DFT results

DFT-HSE06 predicts that neutral Ni<sub>Co</sub> in monoclinic CoNi<sub>2</sub>Cu<sub>5</sub> [Pm, No. 6] (32-atom supercell, referenced to the pure elements) (remark: doubtful: it includes the strain energy of another functional's geometry) has a ΔE<sub>f</sub> of -0.05 eV. PET-OMAD-S (machine-learned potential) gives a neutral As vacancy in SrRu2GeAs [I4mm] (25-atom cell, from the pure elements) a ΔE<sub>f</sub> of 4.76 eV. SOGGA predicts that neutral V<sub>S</sub> (next to 1 Bi and 2 La) in monoclinic Rb<sub>2</sub>LaBiS<sub>4</sub> [P2/m, No. 10] (32-atom supercell, referenced to the pure elements) (remark: doubtful: it includes the strain energy of another functional's geometry) has a ΔE<sub>f</sub> of 3.35 eV. DFT-r2SCAN predicts that neutral V<sub>C</sub> in a sheet of CoC<sub>4</sub>N<sub>2</sub>H<sub>4</sub>Cl<sub>2</sub> (26-atom supercell, referenced to the pure elements) (remark: doubtful) has a ΔE<sub>f</sub> of 2.40 eV. DFT-PBEsol predicts that a neutral O vacancy (next to 1 Sc) in La3ScO6 [R-3] (40-atom cell, from the pure elements) has a ΔE<sub>f</sub> of 6.65 eV. MACE-MPA-0 (machine-learned potential) predicts that neutral V<sub>K</sub> (next to 4 Bi, 1 K, 3 Na and 3 Rb) in trigonal ordered Rb<sub>0.5</sub>K<sub>1.5</sub>NaBi [P3m1, No. 156] (32-atom supercell, referenced to the pure elements) has a ΔE<sub>f</sub> of 0.55 eV. optPBE-vdW gives a neutral Ru vacancy (next to 3 Mo, 5 Ru and 4 W) in W3Mo3Ru7 [R3m] (52-atom cell, from the pure elements) (remark: doubtful: it includes the strain energy of another functional's geometry) a ΔE<sub>f</sub> of 0.31 eV. DFT-PBEsol predicts that neutral V<sub>Ta</sub> (next to 4 Mo and 4 Ta) in orthorhombic Ta<sub>2</sub>WMo<sub>2</sub> [Fmm2, No. 42] (35-atom supercell, referenced to the pure elements) has a ΔE<sub>f</sub> of 3.94 eV. DFT-HSE06 gives neutral Li<sub>i</sub> in orthorhombic MgCuSb [Cmc2<sub>1</sub>, No. 36] (24-atom supercell, referenced to the pure elements) (remark: doubtful: it includes the strain energy of another functional's geometry) a ΔE<sub>f</sub> of 0.33 eV. r2SCAN+SOC gives neutral Hf<sub>Ti</sub> (site 1 of 4) in trigonal HfTi<sub>4</sub>NbN<sub>6</sub> [P3m1, No. 156] (48-atom supercell, referenced to the pure elements) (remark: doubtful: it includes the strain energy of another functional's geometry) a ΔE<sub>f</sub> of 0.27 eV. SCAN gives a neutral Sn vacancy (next to 4 Sn) in Sn3Ge7 [I-4m2] (30-atom cell, Ge-rich) (remark: doubtful: it includes the strain energy of another functional's geometry) a ΔE<sub>f</sub> of 0.54 eV. rSCAN predicts that a neutral O vacancy (next to 1 Ge and 2 Si) in GeSiO4 [P21/c] (36-atom cell, from the pure elements) (remark: doubtful: it includes the strain energy of another functional's geometry) has a ΔE<sub>f</sub> of 5.79 eV.